| crystal | symmetry | system | functional | remark | result |
|---|---|---|---|---|---|
| cubic Cu13La(110) slab | Fm-3c, #226 | top layer Cu, then 2 Cu | r²SCAN | - | work function φ 4.31 eV |
| Cr0.25Cd0.75Se | P6_3mc, #186 | chemically disordered alloy | r²SCAN+rVV10 | - | formation energy from the elements -0.63 eV/atom |
| monoclinic aluminum trichloride(010) slab | C2/m, #12 | top layer 2 Cl, then Al | r²SCAN+rVV10 | - | specific surface energy 0.29 J/m² |
| alpha'-distrontium silicate(100) slab | - | top layer half a plane of Sr2O2, then Sr, O, 2 O, Si, Si, 2 O, O, Sr and Sr2O2 | r²SCAN | - | displacement of surface strontium atoms away from the middle of the slab -0.13 Å; displacement of surface oxygen atoms away from the middle of the slab -0.06 Å |
| triclinic VZn2BiO6 | P-1, #2 | Pb dopant on a Bi site | r²SCAN with HSE06 band edges | - | number of unpaired electrons in the +1 charge state 0.00; number of unpaired electrons in the 0 charge state 1; number of unpaired electrons in the -1 charge state 0.00 |
| orthorhombic Ru3TaSc2(110) slab | Cmmm, #65 | top layer half a plane of Ru, then Sc, Ru and Ta | r²SCAN | - | displacement of surface ruthenium atoms away from the middle of the slab -0.32 Å |
| monoclinic VNaO2F2 | P2_1, #4 | vacant O site, site at 0.22 0.04 0.56, multiplicity 2, Wyckoff letter a | r²SCAN with HSE06 band edges | further charges may be stable | zero-phonon line for hole capture in charge state +1 2.44 eV; Franck-Condon shift dFC for capture of a hole by a center of charge +1 0.80 eV; avg. phonon energy (h⁺ capture at q = +1) 88 meV; lower bound to the Huang-Rhys S factor for hole capture at a centre in charge state +1 9.1; classical activation energy for non-radiative capture of a hole by the defect with charge +1 0.85 eV; vertical emission energy for radiative hole capture by the +1 state 1.65 eV |
| triclinic Zr3La4O12 | P1, #1 | Hf dopant on a La site, site at 0.56 0.09 0.26, multiplicity 1, Wyckoff letter a | HSE06 | - | transition level ε(+/0) measured from the VBM 4.67 eV; transition level ε(+/0) measured down from the CBM 0.80 eV; transition level ε(0/−) measured from the VBM 4.98 eV; transition level ε(0/−) measured down from the CBM 0.49 eV |
| rhombohedral CuGeAsSe(10-11) slab | R3m, #160 | top layer half a plane of Se, then Cu and, on the other side, top layer half a plane of Se, then Ge | r²SCAN | - | average surface energy 0.71 J/m²; mean direction-averaged surface stress (tensile positive) 1.8 N/m |
| tetragonal SnPd5Se2 | I4/mmm, #139 | - | r²SCAN+rVV10 | - | relaxation strain of the exfoliated layer 0.0 %; repeat distance per layer in the bulk 9.12 Å; shortest interatomic distance between layers 3.51 Å |
| zinc-blende InP | F-43m | interstitial Al | r²SCAN+rVV10 with HSE06 band edges | - | luminescence band width at 300 K for capture of a hole by the defect with charge +2 0.24 eV |
| Al0.5Pd0.5F3 | R-3c | random alloy | r²SCAN | - | formation energy from the elements -2.62 eV/atom |